Relaxed structures from a DFT study of the reaction H2O2* → 2 OH* on Mo(110) precovered with 8.9 Cl per nm²

They can include metastable forms and reference structures, such as a clean host or a free molecule. Learned potentials proposed many of the starting structures, and made any amorphous part.

A slab (Cl10Mo64), relaxed in rev-vdW-DF2 with the first 32 atoms held:
74
Lattice="10.9074 0 0 -3.6358 10.2836 0 0 0 22.5" pbc="T T F"
Mo 0 0 6
Mo 2.727 0 6
Mo 5.454 0 6
Mo 8.181 0 6
Mo -0.909 2.571 6
Mo 1.818 2.571 6
Mo 4.545 2.571 6
Mo 7.272 2.571 6
Mo -1.818 5.142 6
Mo 0.909 5.142 6
Mo 3.636 5.142 6
Mo 6.363 5.142 6
Mo -2.727 7.713 6
Mo 0 7.713 6
Mo 2.727 7.713 6
Mo 5.454 7.713 6
Mo 0.909 1.285 8.226
Mo 3.636 1.285 8.226
Mo 6.363 1.285 8.226
Mo 9.089 1.285 8.226
Mo 0 3.856 8.226
Mo 2.727 3.856 8.226
Mo 5.454 3.856 8.226
Mo 8.181 3.856 8.226
Mo -0.909 6.427 8.226
Mo 1.818 6.427 8.226
Mo 4.545 6.427 8.226
Mo 7.272 6.427 8.226
Mo -1.818 8.998 8.226
Mo 0.909 8.998 8.226
Mo 3.636 8.998 8.226
Mo 6.363 8.998 8.226
Mo 8.18 0 10.415
Mo -0.894 2.57 10.357
Mo 7.308 2.562 10.428
Mo 0.909 5.142 10.448
Mo 2.712 7.714 10.357
Mo 5.417 7.722 10.428
Mo 2.727 0 10.519
Mo 5.47 0.015 10.454
Mo 1.824 2.578 10.489
Mo 4.536 2.576 10.505
Mo -1.808 5.135 10.512
Mo 3.626 5.149 10.512
Mo 6.362 5.142 10.496
Mo -2.718 7.708 10.505
Mo -0.006 7.705 10.489
Mo 7.256 10.269 10.454
Mo 9.15 1.496 12.522
Mo 3.575 8.787 12.522
Mo -0.106 3.717 12.558
Mo 5.596 3.757 12.586
Mo 7.13 6.527 12.586
Mo 1.923 6.566 12.558
Mo 0.953 1.22 12.665
Mo 6.389 1.23 12.657
Mo 3.663 1.289 12.669
Mo -1.845 8.995 12.669
Mo 0.864 9.063 12.665
Mo 6.336 9.054 12.657
Mo 2.642 3.899 12.753
Mo 8.095 3.925 12.793
Mo -0.824 6.385 12.754
Mo 4.63 6.359 12.793
Cl 8.18 0.001 14.267
Cl 0.908 5.143 14.385
Cl 5.029 0.51 14.645
Cl 2.311 2.158 14.608
Cl 9.498 2.854 14.622
Cl 4.529 4.565 14.614
Cl 8.197 5.719 14.613
Cl 3.227 7.43 14.622
Cl -0.494 8.127 14.608
Cl -3.212 9.774 14.645
